formula & system & method & remark & result \\
\hline
Mo(C$_{2}$H$_{4}$)I$_{3}$* → MoI$_{3}$* + C$_{2}$H$_{4}$* on Mo(110) & - & harmonic transition-state theory on r2SCAN+rVV10//rev-vdW-DF2 & the same calculation in rev-vdW-DF2 missed its lab check on barriers; the barrier may be far too high, as the path may not begin at the reactant's lowest pose; only an estimate, as no saddle converged & log10 of the forward rate constant in s⁻¹ at 200 °C 6.3; log10 of the forward rate constant in s⁻¹ at 300 °C 7.6; log10 of the forward rate constant in s⁻¹ at 400 °C 8.4 \\
reaction Ru(EtCp)2* → Ru(EtCp)* + (EtCp)* on Ru(0001) precovered with 1.3 (EtCp) per nm² & 1.59 nm² cell & harmonic transition-state theory on rev-vdW-DF2 & this method missed its lab check on clean surfaces' barriers; DFT didn't follow the whole path; may be too fast, as any rise to the separated fragments isn't counted & log10 of the forward rate constant in s⁻¹ at 200 °C -2.0; log10 of the forward rate constant in s⁻¹ at 300 °C 0.6; log10 of the forward rate constant in s⁻¹ at 400 °C 2.4; log10(s$_{r}$) at 300 °C, with s$_{r}$ the reactive sticking coefficient without blocking by the layer -6.9 \\